Computed values

Task: estimate the PBEsol result for tetragonal Ag₇Ni₂ (space group #139) (remark: doubtful).
Answer: density of states within about 0.2 eV of the Fermi energy 0.568 states/eV per atom